Co<sub>4</sub>PdPtNi<sub>8</sub> in P2/m, no. 10; r2SCAN (remark: doubtful: it includes the strain energy of another functional's geometry); Co<sub>2</sub>PdNi<sub>4</sub>–Co<sub>2</sub>PtNi<sub>4</sub> mixing energy (R-3m endmembers as reference): -1.780 meV atom⁻¹